When cubic InP (F-43m, No. 216) is calculated with DD-RSH-CAM with spin-orbit coupling, the calculated smallest vertical gap relative to the band gap E<sub>g</sub>, both from DD-RSH-CAM is 0.00 eV.
We ran DD-RSH-CAM with spin-orbit coupling on zincblende AlAs and found that its calculated smallest vertical gap relative to the band gap E<sub>g</sub>, both from DD-RSH-CAM is 0.94 eV.
We ran DD-RSH-CAM with spin-orbit coupling on tetragonal AgAl<sub>3</sub>As<sub>2</sub>Te<sub>2</sub> (P-4m2, No. 115) and found that its calculated smallest vertical gap relative to the band gap E<sub>g</sub>, both from DD-RSH-CAM is 0.02 eV.